[vdW-DF3-opt2] Hg(NH2)Cl (Pmma, No. 51): magnetization M = 0.0 Bohr magnetons per atom
[GGA-PBEsol] Li2In3 (P4/mmm, No. 123): magnetization M = 0.0 Bohr magnetons per atom
[r²SCAN] InBF4 (R3m, No. 160): magnetization M = 0.0 Bohr magnetons per atom
[r²SCAN+rVV10] Ba2Bi2Sb (Immm, No. 71): magnetization M = 0.0 Bohr magnetons per atom
[r²SCAN] Zr4C2S3 (R3m, No. 160): magnetization M = 0.0 Bohr magnetons per atom
[r²SCAN] brownmillerite Ba2In2O5: magnetization M = 0.0 Bohr magnetons per atom
[r²SCAN] L12 VPt3: magnetization M = 0.3 Bohr magnetons per atom [measured: saturation moment per atom = 0.0253 μB (Cu3Au type, atomically ordered)]
[r²SCAN+rVV10] K4S3Cl2 (Cmc2_1, No. 36): magnetization M = 0.0 Bohr magnetons per atom
[r²SCAN] MgTa2C3 (Immm, No. 71): magnetization M = 0.0 Bohr magnetons per atom
[r²SCAN] SnB5O7F3 (Cmc2_1, No. 36): magnetization M = 0.0 Bohr magnetons per atom
[r²SCAN+D4] BiGa4AsTe4 (P3m1): magnetization M = 0.0 Bohr magnetons per atom
[r²SCAN] TbCoNiSi6 (Cmcm, No. 63) (remark: 4f moments left out): magnetization M = 0.0 Bohr magnetons per atom
[r²SCAN] BaAl2Si2 (Pnma, No. 62): magnetization M = 0.0 Bohr magnetons per atom
[r²SCAN+D4] CuHgSeCl (Pmc2_1, No. 26): magnetization M = 0.0 Bohr magnetons per atom
[r²SCAN+rVV10] Cs2ZnH4 (Pnma, No. 62): magnetization M = 0.0 Bohr magnetons per atom
[r²SCAN] Ni2CdIn2 (P-3m1): magnetization M = 0.0 Bohr magnetons per atom
[r²SCAN+rVV10] CsRb2H2(BH4) (P3m1, No. 156): magnetization M = 0.0 Bohr magnetons per atom
[r²SCAN] WC-type MoC: magnetization M = 0.0 Bohr magnetons per atom
[r²SCAN] TbCoN2 (P4/mmm) (remark: 4f moments left out; the magnetic order is undecided): magnetization M = 0.0 Bohr magnetons per atom
[r²SCAN] Cd3Po2S (Imm2, No. 44): magnetization M = 0.0 Bohr magnetons per atom
[r²SCAN+rVV10] Zr5Al3 (P6_3/mcm, No. 193): magnetization M = 0.0 Bohr magnetons per atom
[r²SCAN] InO(OH) (Cmc2_1, No. 36): magnetization M = 0.0 Bohr magnetons per atom
[GGA-PBEsol] double perovskite Ba2YSbO6: magnetization M = 0.0 Bohr magnetons per atom
[GGA-PBEsol] Nb2In7C (P-3m1): magnetization M = 0.0 Bohr magnetons per atom